First-principles data

* TiVO4 (No. 7): LDA+U magnetic moment 0.17 μB per atom
* HfTiV2O8 (Pm): PBEsol0 magnetic moment 0.17 μB per atom
* PbMnCl2I2 (P2/m), sheet, 1 layer: HSE magnetic moment 0.83 μB per atom
* MgNiO2(11-20) surface (No. 166), 8.9 Å thick film: GGA-PBE magnetic moment 0.44 μB per atom
* FeMo (Pm-3m): GGA-PBE magnetic moment 0.99 μB per atom
* CrOCl (Pmmn): LDA+U magnetic moment 1.00 μB per atom
* Fe3Co2(0001) surface (No. 166), 12.3 Å thick film: GGA-PBE magnetic moment 2.29 μB per atom
* MgNiF4(1 0 0) surface (No. 65), 6.6 Å thick film: GGA-PBE magnetic moment 0.33 μB per atom
* Ni (Fm-3m), (111) surface, 4.1 Å film: GGA-PBEsol magnetic moment 0.66 μB per atom
* LaMn2Ir2As12 (No. 12): GGA-PBEsol magnetic moment 0.06 μB per atom
* L10 NiCu(1 1 0) surface, 3.5 Å thick film: DFT-LDA magnetic moment 0.24 μB per atom
* Fe5Co(0 1 0) surface (No. 65), 6.0 Å thick film: r²SCAN magnetic moment 2.65 μB per atom
* FeCo2 (No. 139): GGA-PBEsol magnetic moment 1.92 μB per atom
* WTiNbVO8 (Pm): GGA-PBEsol magnetic moment 0.17 μB per atom
* CrBr2 (No. 12), two-dimensional structure, 1 ML: DFT-LDA (remark: not the ground state) magnetic moment 1.33 μB per atom
* IrNi2Au(1 1 0) surface (No. 47), 6.5 Å thick film: DFT-LDA magnetic moment 0.29 μB per atom
* Fe2ZnGe (No. 123): GGA-PBEsol magnetic moment 0.38 μB per atom
* YErNi2Sb2 (No. 115): GGA-PBEsol magnetic moment 0.47 μB per atom
* FeMoSi2 (P21): GGA-PBE magnetic moment 0.17 μB per atom
* Co3Cu2AgSn2 (Pmm2): GGA-PBE magnetic moment 0.39 μB per atom
* CoNiO4 (P2/m), sheet, 2 layers: GGA-PBEsol magnetic moment 0.16 μB per atom
* CoPd(11-20) surface (No. 166), 7.9 Å thick film: GGA-PBEsol magnetic moment 1.10 μB per atom
* CoPtNi, thin (001)-oriented layer, t_film ≈ 13 Å, surface ∥ parent {0001}_hex, Pd replacing the outermost Pt: WC magnetic moment 0.97 μB per atom
* MnBiSbTe4 (R3m), sheet, 2 layers: SCAN magnetic moment 0.71 μB per atom
* Al2O3, thin (0001)-oriented layer, around 9 angstroms thick, outermost aluminum swapped out for vanadium: optB88-vdW magnetic moment 0.20 μB per atom
* Ni2O3 (No. 167): GGA-PBEsol magnetic moment 0.00 μB per atom
* Zn2AlCr3S8 (No. 166): r2SCAN+rVV10 magnetic moment 0.64 μB per atom
* MnNiAlSi(1 1 0) surface (No. 216), 4.0 Å thick film: DFT-LDA magnetic moment 0.79 μB per atom
* tetrataenite (NiFe), (1 0 1) surface, 4.1 Å thick film: GGA-PBEsol magnetic moment 1.83 μB per atom
* Ru2Co5Ge2Si2 (No. 156): GGA-PBEsol magnetic moment 0.20 μB per atom
* CoCu(11-20) surface (No. 187), 4.9 Å thick film: GGA-PBEsol magnetic moment 0.87 μB per atom
* Bi2LaFeO6 (No. 146): WC magnetic moment 0.50 μB per atom